Fm-3m CaF2(110) on P21/c La2Si2O7(011) by r2SCAN+rVV10 => work of separation 1.33 J/m², shortest distance across 2.24 Å, interface dipole 0.726 eV
PbSb₂O₆ (101̄1)/Ta₃N₅ (001) interface, coincidence cell 3 by r2SCAN+rVV10 => work of separation 1.55 J/m², shortest distance across 1.93 Å, interface dipole 1.00 eV
Nb (110)/Au (110) interface by r2SCAN+rVV10 => work of separation 3.96 J/m², shortest distance across 2.73 Å, contact potential -0.371 eV
P-3m1 Sb2Te(0001) on Fm-3m Pd(111) by r2SCAN+rVV10 => work of separation 2.21 J/m², shortest distance across 2.48 Å, contact potential -1.26 eV
CdTe (110)/Rb₂S₅ (001) interface by r2SCAN+rVV10 => work of separation 0.222 J/m², shortest distance across 2.74 Å, interface dipole 0.845 eV
PdCoO₂ (0001)/CoSi₂ (111) interface by r2SCAN+rVV10 => work of separation 4.93 J/m², shortest distance across 2.21 Å, contact potential -0.749 eV
SrTiO₃ (110)/BAs (110) interface by r2SCAN+rVV10 => work of separation 1.09 J/m², shortest distance across 1.41 Å, interface dipole -0.965 eV
Na (110)/FeAl₆ (111) interface by r2SCAN+rVV10 => work of separation 1.09 J/m², shortest distance across 2.94 Å, contact potential -1.41 eV
LaCuO₂ (011̄2)/CuGaS₂ (101) interface by r2SCAN+rVV10 => work of separation 1.16 J/m², shortest distance across 1.85 Å, interface dipole -2.03 eV
Hf (0001)/hexagonal Co (0001) interface by r2SCAN+rVV10 => work of separation 4.68 J/m², shortest distance across 2.48 Å, contact potential -0.560 eV
Zr₂InN (0001)/Ir (111) interface by r2SCAN+rVV10 => work of separation 6.38 J/m², shortest distance across 2.57 Å, contact potential -0.941 eV
AuZn (110)/cubic ZnS (110) interface by r2SCAN+rVV10 (remark: this method failed a lab check: work of separation) => work of separation 0.791 J/m²
Re(0001) on N-ended Ta2N(−12−11) (ε-Fe2N structure) by r2SCAN+rVV10 => work of separation 4.17 J/m², work of adhesion (at most twice the metal's surface energy) 4.17 J/m², contact angle 72.6 degrees, spacing 1.36 Å
R-3m B13C2(01-15) on P-6m2 NbN(10-10) by r2SCAN+rVV10 => work of separation 2.97 J/m², shortest distance across 1.48 Å, contact potential -0.776 eV
Fm-3m LiI(111) on R-3c Al2O3(0001) by r2SCAN+rVV10 => work of separation 1.18 J/m², shortest distance across 1.89 Å, interface dipole -0.760 eV
F-43m InAs(110) on P42/nmc HfO2(100) by r2SCAN+rVV10 => work of separation 0.767 J/m², shortest distance across 2.18 Å, interface dipole 0.961 eV
Pt (111)/PbS (111) interface, coincidence cell 4 by r2SCAN+rVV10 (remark: this method failed a lab check: work of separation) => work of separation 0.946 J/m²
BaO (100)/Sr₂Ge (001) interface by r2SCAN+rVV10 => work of separation 0.621 J/m², shortest distance across 2.50 Å, interface dipole -1.48 eV
Fe₃Al₂Si₄ (001)/Ru (0001) interface, coincidence cell 2 by r2SCAN+rVV10 => work of separation 4.80 J/m², shortest distance across 2.26 Å, contact potential -0.476 eV
stack of two ZrTe monolayers by r2SCAN+rVV10 (remark: this method failed a lab check: work of separation) => work of separation 0.489 J/m²
Cu(111) on Sb2O3(100) (valentinite structure) by r2SCAN+rVV10 (remark: this method failed a lab check: a work of adhesion's change between two substrates) => work of separation 0.510 J/m², work of adhesion (at most twice the metal's surface energy) 0.508 J/m², contact angle 137 degrees
TaS₂ (0001)/SrSiO₃ (101̄) interface by r2SCAN+rVV10 (remark: this method failed a lab check: work of separation) => work of separation 0.330 J/m²
Im-3m Li(100) on Pnma NiSi(011), fit 3 by r2SCAN+rVV10 => work of separation 2.42 J/m², shortest distance across 2.42 Å, contact potential -1.78 eV
Ca₄Bi₂O (001)/cubic GaN (110) interface by r2SCAN+rVV10 => work of separation 1.55 J/m², shortest distance across 2.32 Å, interface dipole -0.540 eV